Computed values

[r2SCAN + harmonic transition-state theory] N dangling bond (backed by three Ga) near the interface of SiO2 on the polar faces of Al0.25Ga0.75N, 0.9 Å into the Al0.25Ga0.75N from interface 2, the N face, (000-1), of Al0.25Ga0.75N against SiO2, total charge +1, reaction: N-H + H on an anion → bare N + H2 (remark: one path at one site in one model; a lower spin state wasn't relaxed; only H's modes are counted; no tunnelling; not checked against measurements): kinetic isotope effect on the forward rate, hydrogen over deuterium (at 125 °C) = 12.2, kinetic isotope effect on the forward rate, hydrogen over deuterium (at 400 °C) = 4.1
[r2SCAN + harmonic transition-state theory] oxygen vacancy (V_O) close to the interface between amorphous SiO2 and amorphous InGaZnO4 (model 2), 1.3 Å into the amorphous InGaZnO4 from interface 2, total charge +1, reaction: H in the O vacancy → the vacancy + H on a nearby anion (remark: one path at one site in one model; only H's modes are counted, with one too many at the saddle; no tunnelling; not checked against measurements): kinetic isotope effect on the forward rate, hydrogen over deuterium (at 125 °C) = 0.4, kinetic isotope effect on the forward rate, hydrogen over deuterium (at 400 °C) = 0.6
[r2SCAN + harmonic transition-state theory] N DB with three Ga back bonds near the Al2O3/(0001) Al0.25Ga0.75N interface, 1.0 Å into the Al0.25Ga0.75N from interface 2, the N face, (000-1), of Al0.25Ga0.75N against Al2O3, total charge 0, reaction: N-H + H′2 → N-H′ + HH′ (remark: one path at one site in one model; only H's modes are counted, with one too many at the saddle; no tunnelling; not checked against measurements): kinetic isotope effect on the forward rate, hydrogen over deuterium (at 125 °C) = 2.0, kinetic isotope effect on the forward rate, hydrogen over deuterium (at 400 °C) = 1.5, kinetic isotope effect on the reverse rate, hydrogen over deuterium (at 125 °C) = 2.0, kinetic isotope effect on the reverse rate, hydrogen over deuterium (at 400 °C) = 1.5
[r2SCAN + harmonic transition-state theory] Si_3≡Si• near SiO2 on Si0.75Ge0.25(001) strained to the Si lattice, 0.8 Å into the Si0.75Ge0.25 from interface 2, total charge 0, reaction: Si-H + H2O → Si-OH + H2 (remark: one path at one site in one model; only H's modes are counted; no tunnelling; not checked against measurements): kinetic isotope effect on the forward rate, hydrogen over deuterium (at 125 °C) = 4.5, kinetic isotope effect on the forward rate, hydrogen over deuterium (at 400 °C) = 2.7, kinetic isotope effect on the reverse rate, hydrogen over deuterium (at 125 °C) = 2.3, kinetic isotope effect on the reverse rate, hydrogen over deuterium (at 400 °C) = 2.1
[r2SCAN + harmonic transition-state theory] near-interface Si dangling bond (back bonds: 2 Si, 1 O) in SiO2 on Si(001), 1.2 Å into the Si from interface 1, total charge 0, reaction: Si-H + H′2 → Si-H′ + HH′ (remark: one path at one site in one model; only H's modes are counted; no tunnelling; the same calculation in HSE06 missed its lab check): kinetic isotope effect on the forward rate, hydrogen over deuterium (at 125 °C) = 2.1, kinetic isotope effect on the forward rate, hydrogen over deuterium (at 400 °C) = 2.1, kinetic isotope effect on the reverse rate, hydrogen over deuterium (at 125 °C) = 2.7, kinetic isotope effect on the reverse rate, hydrogen over deuterium (at 400 °C) = 2.2
[r2SCAN + harmonic transition-state theory] near-interface trivalent silicon (two N back bonds, one O back bond), Si2N2O on Si(001), 3.5 Å into the amorphous Si2N2O from interface 1, total charge 0, reaction: Si• + H2 → Si-H + H (remark: one path at one site in one model; only H's modes are counted; no tunnelling; not checked against measurements): kinetic isotope effect on the forward rate, hydrogen over deuterium (at 125 °C) = 4.4, kinetic isotope effect on the forward rate, hydrogen over deuterium (at 400 °C) = 2.7
[r2SCAN + harmonic transition-state theory] O-vacancy defect near the interface of an amorphous Al2O3 film on amorphous In3GaZn2O8, 5.1 Å into the amorphous Al2O3 from interface 2, total charge +2, reaction: H in the O vacancy + H on a nearby anion → the vacancy + H2 (remark: one path at one site in one model; the H2 is bound to the site; an end point may not be fully relaxed; only H's modes are counted; no tunnelling; not checked against measurements): kinetic isotope effect on the forward rate, hydrogen over deuterium (at 125 °C) = 3.0, kinetic isotope effect on the forward rate, hydrogen over deuterium (at 400 °C) = 2.1
[r2SCAN + harmonic transition-state theory] near-interface Ge dangling bond with three Ge back-bonds at GeO2/Ge(001), 1.5 Å into the Ge from interface 2, total charge 0, reaction: Ge-H → H in one of that atom's back bonds (remark: one path at one site in one model; only H's modes are counted; no tunnelling; not checked against measurements): kinetic isotope effect on the forward rate, hydrogen over deuterium (at 125 °C) = 1.9, kinetic isotope effect on the forward rate, hydrogen over deuterium (at 400 °C) = 1.6, kinetic isotope effect on the reverse rate, hydrogen over deuterium (at 125 °C) = 1.4, kinetic isotope effect on the reverse rate, hydrogen over deuterium (at 400 °C) = 1.4